Al6Te2Se3S (P3m1, No. 156) was studied in HSE06+D3, where its calculated smallest direct gap equals 2.267 eV and its hole mass (harmonic mean over directions) equals 0.320 m_e.